Calculated properties

compound; space group; case; functional; remark; result
Si₃N₄ in the amorphous state; -; reaction Si-N + NH3 → Si-NH2 + H-N of one molecule with one Si-N bond, single typical site: bond length 1.74 Å, Si under attack with 4 N neighbors, departing N with 3 Si neighbors and angles to the bond of 118° and 124°; r2SCAN on r2SCAN+rVV10 geometries; "not checked against measurements; a learned potential made the glass; other bonds change too"; pre-reactive complex energy relative to the separated reactants (free molecule and empty glass) 1.94 eV
gaseous Si(vinyl)F⁺; -; doublet, cation of: fluoro(vinyl)silicon; ωB97X-D3(BJ); -; "centre-to-ligand Si–C distance 1.815 Å; Si-F internuclear distance 1.555 Å; C–Si–F valence angle 118 °"
titanium mononitride; #225; B replacing N at the metal-centered coherent twin boundary (cations on the twin plane), (111),; r2SCAN; -; "Bader charge of B at the site nearest the fault plane -1.75 e; nearest-neighbour distance of B at the site closest to the fault plane 2.113 Å; Bader charge of B far from the fault -1.79 e; nearest-neighbor distance of B far from the fault 2.124 Å; defect relaxation volume away from the fault, in the bulk-like region 3.1 Å^3"
amorphous In-Ga oxide (In:Ga = 3:1); -; defect-free, quenched sample 2; r2SCAN ΔSCF; "such values missed their lab check; a learned potential made the glass"; "change in the mean O 1s − In 3d binding energy difference relative to crystalline In₂O₃ -0.01 eV; Δ[EB(O 1s) − EB(Ga 2p)] (mean binding energies, relative to crystalline β-Ga₂O₃) -0.47 eV"
magnesium metal; #229; -; PBEsol; "not checked against measurements; the lattice has imaginary phonons at 295 K in one or more functionals"; "specific Sharvin conductance, (001) plane 0.874 ×10¹⁵ S/m²; specific Sharvin conductance, (110) plane 0.891 ×10¹⁵ S/m²; specific Sharvin conductance, (111) plane 0.901 ×10¹⁵ S/m²; ballistic conductance per area, mean over all planes 0.894 ×10¹⁵ S/m²"
elementary step HCOO* → CO₂* + H* on F-covered Ir(111) with 13.6 preadsorbed F atoms per nm²; -; lateral cell area: 1.03 nm²; harmonic transition-state theory on rev-vdW-DF2; "this method missed its lab check on clean surfaces' barriers; the barrier may be too high, as the path starts above the reactants' lowest state; the saddle is mainly another motion than the bond's breaking"; "decadic logarithm of the forward rate coefficient in s⁻¹ at 200 °C -6.8; decadic logarithm of the forward rate coefficient in s⁻¹ at 300 °C -3.0; decadic logarithm of the forward rate coefficient in s⁻¹ at 400 °C -0.4; log10(k_rev/s⁻¹) at 300 °C, per site at unit coverages -2.6"
Si(100) 2×1 with both atoms of every dimer bearing one H; -; etch step (*Si)2(*SiH)SiH + HF(g) → (*Si)2(*SiH)SiF + H2(g) (HF replacing H), A = 1.18 nm² per surface cell; r2SCAN+rVV10; -; "r(Si-F) at the TS, bond formed 2.03 Å; H-H distance at the transition state (a bond that the reaction forms) 0.94 Å; r(F-H) at the TS, bond broken 1.27 Å; r(Si-H) at the TS, bond broken 1.72 Å; minimum possible magnitude of the TS imaginary frequency 971 cm^-1"
ScAl7N8; Cm; interstitial P, an ordered alloy; r2SCAN with HSE06 band edges; "a lower state may be missing; the host's gap may be too narrow"; "E(0/−1) - E_VBM 3.66 eV; E_CBM - E(0/−1) 1.69 eV"
adsorbed layer of H atoms on Si/Ti-terminated Ti₅Si₃(0001); -; lateral cell area: 1.44 nm²; harmonic free energies on r2SCAN+rVV10//rev-vdW-DF2; "not checked against measurements; rough, and ignores reactions"; "equilibrium coverage at 200 °C and 10 Pa H₂ 4.2 per nm²; equilibrium coverage at 300 °C and 10 Pa H₂ 4.2 per nm²; equilibrium coverage at 400 °C and 10 Pa H₂ 2.1 per nm²"
reaction Co(Cp)* → Co* + (Cp)* on Co/Si-terminated CoSi(100); -; -; r2SCAN+rVV10//rev-vdW-DF2; "the same calculation in rev-vdW-DF2 missed its lab check; the energy of spin polarization is rev-vdW-DF2's; may be too high, as its change with spin is borrowed; a much lower path may exist; DFT didn't follow the whole path; the slab's lower magnetic state isn't used"; activation energy from the adsorbed reactant 2.58 eV
substitutional nitrogen impurity (N_O) in amorphous In-Ga-Zn-O of composition In:Ga:Zn = 4:2:3; -; O site, original bond lengths 1.90 Å (Zn), 2.05 Å (In), 2.19 Å (In), Fermi energy at the CBM, relative to ½N₂ and ½O₂; HISS; "a learned potential made the glass; not checked against measurements, and a related check on crystals missed; a single hole may be bound too weakly; one site in one model; may include the glass's own relaxation"; formation energy of the defect in the 0 charge state 4.64 eV
bare (1̄11)-oriented monoclinic ZrO₂ surface; -; etch step CF3I(g) → CF3 (on 1 O and 1 Zr) + I (on 2 Zr) (CF3I breaking its C-I bond), 1.33 nm² slab model; transition-state theory on RPBE//r2SCAN+rVV10; not checked against measurements; "log₁₀ of the barrier-crossing rate (s⁻¹ per free site) from the gas phase at 25 °C and 1 Torr -39.0; log₁₀ of the barrier-crossing rate (s⁻¹ per free site) from the gas phase at 250 °C and 1 Torr -21.9; log₁₀ of the barrier-crossing rate (s⁻¹ per free site) from the gas phase at 600 °C and 1 Torr -12.5"
α-aluminium oxide; #167; Y substitutional on Al, spin-polarized, total moment 1 μB at charge state +1 and 0 μB at charge state 0; r2SCAN; "one charge would lose its carrier to a band; depends on the cell's size; this method missed its lab check"; "E(+1/0) - E_VBM -0.07 eV; E_CBM - E(+1/0) 7.22 eV"
gaseous WSF2⁻; -; doublet, anion of: difluorosulfidotungsten; B2GP-PLYP-D3(BJ)//ωB97X-D3(BJ); -; change in electronic energy from doublet to quartet 0.39 eV
monoclinic (P21/c) HfO₂ with La on 6.25% and Sc on 6.25% of cation sites and compensating vacancies on 3.12% of O sites; -; cell and ions relaxed to zero stress, single Hf₂₈La₂Sc₂O₆₂ SQS cell; HSE06 on r2SCAN+rVV10 geometries; not checked against measurements; computed Eg (counting any defect levels) 5.62 eV
Σ5 (310)[001] symmetric tilt GB in CsCl-type RuAl with Cu on Ru sites; -; solute coverage 1.18 atoms/nm²; RPBE; "not checked against measurements; the solute's site lies off the boundary plane; the functionals disagree on the sign"; segregation energy at the most favourable site relative to the corresponding bulk RuAl site, negative if bound -0.05 eV
the reaction Al(N(CH3)2)2(Cp)* → Al(N(CH3)2)(Cp)* + N(CH3)2* on Al-terminated γ-TiAl(110); -; -; harmonic transition-state theory on RPBE//rev-vdW-DF2; -; "decadic logarithm of the forward rate coefficient in s⁻¹ at 200 °C 10.1; decadic logarithm of the forward rate coefficient in s⁻¹ at 300 °C 10.7; decadic logarithm of the forward rate coefficient in s⁻¹ at 400 °C 11.1; log10(k_rev/s⁻¹) at 300 °C, per site at unit coverages 4.7; log10 of the fraction of gas-phase collisions with the surface that lead to reaction at 300 °C -4.3"
pair of neutral Cr and Hf atoms in vacuum; -; lowest potential curve found, separated-atom asymptote set to zero; scalar-relativistic CCSD(T); "not checked against measurements; lacks spin-orbit coupling, which matters here; less sure, as one determinant describes the pair poorly"; "energy relative to the separated atoms at R = 1.5 Å 7.191 eV; energy relative to the separated atoms at R = 1.6 Å 3.569 eV; energy relative to the separated atoms at R = 1.8 Å 0.297 eV"
Nb-doped InGaZnO₄ (R3m, 6.25% of Zn sites, 7.7×10²⁰ cm⁻³); -; Ga and Zn on separate crystal planes, periodically arranged neutral dopants, cell fixed to the undoped r2SCAN one, spin-orbit interaction omitted; LAK on r2SCAN geometries; "the same calculation in HSE06 missed its lab check; dopant states pin the Fermi level, so the carrier count is an estimate"; computed ΔEg on doping (host-like band edges) 0.086 eV
Si₂N₂O in the amorphous state; -; reaction Si-N + H2 → Si-H + H-N of one molecule with one Si-N bond, min. found across such bonds; rev-vdW-DF2 on r2SCAN+rVV10 geometries; "barely checked against measurements; a learned potential made the glass; probably about 0.2 eV too low, to judge by coupled cluster on molecules"; barrier height ΔE‡ relative to the infinitely separated molecule and glass 1.21 eV
amorphous Ga-Zn oxide (Ga:Zn = 2:1); -; "O atom (bonded to 2 Ga and 1 Zn; 3.47 Å from the defect) at an O vacancy holding one H (charge +1; as H on metal; the missing O was bonded to 2 Ga and 1 Zn; nearest metals Ga at 1.8 Å, Zn at 2.2 Å, Ga at 2.8 Å, Ga at 3.1 Å and Ga at 3.3 Å)"; LAK on r2SCAN geometries; "such values missed their lab check; a learned potential made the glass; the sign means little, as η is near 1"; electric quadrupole coupling constant C_Q of the O-17 nucleus 4.30 MHz
oxygen vacancy (V_O) in low-density amorphous InGaZnO₄ (ρ = 5.24 g/cm³); -; structure 1, 168 atoms per cell; HISS + transition-state theory with r2SCAN prefactors; "a learned potential made the glass; not checked against measurements; corrected for the glass's own relaxation"; "log10 defect diffusivity (cm²/s), 100 °C, EF at conduction band minimum, trapping at q = 0 -37.3; log10 defect diffusivity (cm²/s), 200 °C, EF at conduction band minimum, trapping at q = 0 -29.6; log10 defect diffusivity (cm²/s), 300 °C, EF at conduction band minimum, trapping at q = 0 -24.6; log10 defect diffusivity (cm²/s), 400 °C, EF at conduction band minimum, trapping at q = 0 -21.1"
pair of neutral Ag and Pb atoms in vacuum; -; lowest potential curve found, separated-atom asymptote set to zero; scalar-relativistic r2SCAN; not checked against measurements; "energy relative to the separated atoms at R = 0.4 Å 8495.3 eV; energy relative to the separated atoms at R = 0.45 Å 5939.8 eV; energy relative to the separated atoms at R = 0.5 Å 4295.9 eV; energy relative to the separated atoms at R = 0.6 Å 2411.5 eV; energy relative to the separated atoms at R = 0.7 Å 1398.4 eV; energy relative to the separated atoms at R = 0.8 Å 831.8 eV"
gas-phase dissociation Ga(CH2tBu)Cl2 → GaCl2 + CH2tBu; -; -; B2GP-PLYP-D3(BJ)//ωB97X-D3(BJ); not checked against measurements; ΔE_diss(0 K) 3.16 eV
the gas-phase reaction Mo(NMe2)6 → Mo(NMe2)5 + NMe2; -; -; ωB97M(2)//PBE0-D3(BJ); not checked against measurements; bond dissociation enthalpy (BDE) at 298 K 208.8 kJ mol⁻¹
Ta in place of Li at the 180° domain wall on (11-20) in R3c LiNbO3; -; the Y wall, charge +4, defect at (0.25, 0.25, 0.25) of the non-polar parent's rhombohedral cell, one defect per 82 Å² of wall; LDA on r2SCAN+rVV10 geometries; not checked against measurements; energy barrier for moving the defect-free domain wall over the same wall area 0.141 eV
clean Mo(110); -; "surface Mo atom (bonded to 10 Mo, and to C of the adsorbate; level with the adsorbate-free surface's top heavy atom) beside intact adsorbed benzaldehyde, at a coverage of 0.89/nm²"; r2SCAN+rVV10; -; "min. Mo-Mo bond distance 2.66 Å; longest Mo–Mo bond length 3.16 Å; surface–adsorbate Mo–C bond length 2.54 Å"
reaction in water of the OH⁻ anion with the silicon nitride model compound Si(NHSiH₃)₂(NH₂)-NH₂ to break the Si–N bond; -; microsolvated by 3 extra waters, 1 mol/L etchant, associative route; PBE0-D3(BJ)/SMD//B3LYP-D4; "this method missed its lab check; the change with temperature is unreliable; ωB97M-V's Si-N barriers are far below those from measured etch rates"; common logarithm of the transition-state theory (TST) rate per bond per second in 1 molar etchant at 80 °C 2.0
4H-silicon carbide; #186; Al substitutional on C, 4H polytype, C(h) site, q = -1, no phonon-carrier scattering, defect concentration 1×10²⁰ cm⁻³, T = 300 K, RTA; PBEsol (partly with r2SCAN force constants) + T-matrix and Boltzmann transport; "the same calculation in r2SCAN missed its lab check on dopants that give free carriers; the defect's scattering is probably a little low; from a small supercell, whose images affect the defect strongly"; "frequency below which phonons carry 50% of the heat 2.6 THz; phonon MFP at 50% thermal conductivity accumulation 1600 nm"
the reaction SiHF3* → SiHF2* + F* on Rh(111); -; -; RPBE//rev-vdW-DF2; "it probably has a faster way to split; DFT didn't follow the whole path"; transition-state energy referenced to the vapor-phase reactant 1.36 eV
surface reaction CNH(ads) → CN(ads) + H(ads) on the Mo/N-terminated (001) plane of β-Mo₂N; -; -; optB88-vdW//rev-vdW-DF2; "the same calculation in rev-vdW-DF2 missed its lab check; the program warned about an electronic state"; activation energy from the adsorbed reactant 0.83 eV
transition structure for gas-phase silyl-group transfer between TiF₄ and SiH₄ to form Ti(SiH₃)F₃ and HF; -; on the singlet potential energy surface; ωB97X-D3(BJ); -; "magnitude of the imaginary vibrational frequency 787 cm^-1; d(Ti–H) of the additional bond between the reactants 1.96 Å; Mayer bond order of the extra titanium–hydrogen bond connecting the two reactant fragments 0.17; sum of Hirshfeld charges on the atoms of the first reactant -0.12 e"